Crystal; System; Method; Remark; O 1s XPS binding energy shift (initial-state approximation) referenced to the mean of all O sites in the defect-free film [eV]; Initial-state ΔBE(O 1s) vs. the same atom without the defect [eV]
amorphous InGaZnO4; "O atom (bonded to 1 In and 2 Ga; to 2 Ga and 1 Zn without the defect; 2.51 Å from the defect) at an O vacancy (charge 0; the missing O was bonded to 1 In, 1 Ga and 1 Zn; nearest metals Zn at 1.7 Å, Ga at 1.7 Å, In at 2.5 Å, Ga at 2.6 Å and In at 2.9 Å)"; r2SCAN meta-GGA; "not checked against measurements; a learned potential made the glass; includes a lasting rearrangement of the glass; with the core hole its sign may differ"; 0.60; 0.32